At the LDA level, ordered In0.8Ga0.2Sb0.4As0.6 (space group Cm, monoclinic) shows a ΔE_mix vs. Imm2 In4GaAs5 and Imm2 In4GaSb5 of 20.08 meV atom⁻¹.
At the WC level, ordered In0.8Ga0.2Sb0.6As0.4 (space group Cm, monoclinic) (remark: doubtful: it includes the strain energy of another functional's geometry) shows a ΔE_mix vs. Imm2 In4GaAs5 and Imm2 In4GaSb5 of 19.57 meV atom⁻¹.